{"compound": "m-HfO2", "system": "substitutional Ca on the Hf site complexed with substitutional N on the O site, charge +3, at a 3-fold site of O, C1 symmetry, atom: the defect's N, with 3 O and 3 Hf as neighbours", "method": "r²SCAN", "remark": "the structure may be metastable in r2SCAN", "on-site IFC along the stiffest principal axis (rest of the lattice fixed) [eV/Å²]": 37.7, "on-site force constant along the intermediate principal axis (all other atoms fixed) [eV/Å²]": 26.4, "smallest eigenvalue of the on-site force-constant matrix with all other atoms held fixed [eV/Å²]": 19.8}
{"compound": "monoclinic Ga2O3", "system": "Li at an interstitial site, charge +1, Cs symmetry, atom: the defect's Li, with 4 O and 4 Ga as neighbours", "method": "r²SCAN", "on-site IFC along the stiffest principal axis (rest of the lattice fixed) [eV/Å²]": 16.7, "on-site force constant along the intermediate principal axis (all other atoms fixed) [eV/Å²]": 6.41, "smallest eigenvalue of the on-site force-constant matrix with all other atoms held fixed [eV/Å²]": 2.94}
{"compound": "4H-SiC", "space_group": "P63mc", "system": "Si on C's site next to vanadium (V, which isn't a vacancy) on Si's site, 4H polytype, charge -1, C3v symmetry, atom: the defect's Si, with 3 Si and 1 V as neighbours", "method": "r²SCAN", "on-site IFC along the stiffest principal axis (rest of the lattice fixed) [eV/Å²]": 23.6, "on-site force constant along the intermediate principal axis (all other atoms fixed) [eV/Å²]": 23.2, "smallest eigenvalue of the on-site force-constant matrix with all other atoms held fixed [eV/Å²]": 23.0}
{"compound": "rhombohedral perovskite AlLaO3", "system": "substitutional N on the O site complexed with substitutional Si on the Al site, charge +1, C1 symmetry, atom: the defect's Si, with 5 O and 1 N as neighbours", "method": "r²SCAN", "on-site IFC along the stiffest principal axis (rest of the lattice fixed) [eV/Å²]": 28.8, "on-site force constant along the intermediate principal axis (all other atoms fixed) [eV/Å²]": 22.7, "smallest eigenvalue of the on-site force-constant matrix with all other atoms held fixed [eV/Å²]": 20.0}
{"compound": "GaP", "system": "substitutional N on the P site complexed with substitutional O on the P site, charge 0, Cs symmetry, atom: the defect's N, with 4 Ga as neighbours", "method": "r²SCAN", "on-site IFC along the stiffest principal axis (rest of the lattice fixed) [eV/Å²]": 12.2, "on-site force constant along the intermediate principal axis (all other atoms fixed) [eV/Å²]": 11.3, "smallest eigenvalue of the on-site force-constant matrix with all other atoms held fixed [eV/Å²]": 9.89}
{"compound": "AlN", "system": "substitutional B on the Al site complexed with substitutional Sc on the Al site, charge +1, Cs symmetry, atom: the defect's B, with 3 N as neighbours", "method": "r²SCAN", "on-site IFC along the stiffest principal axis (rest of the lattice fixed) [eV/Å²]": 31.5, "on-site force constant along the intermediate principal axis (all other atoms fixed) [eV/Å²]": 26.8, "smallest eigenvalue of the on-site force-constant matrix with all other atoms held fixed [eV/Å²]": 17.0}